First-principles data

[r²SCAN with HSE06 band edges] Sc2SeS2 (space group Immm), Se vacancy (remark: further charges may be stable): (+2/+1) charge transition level above the VBM = 1.90 eV, (+2/+1) charge transition level below the CBM = 0.23 eV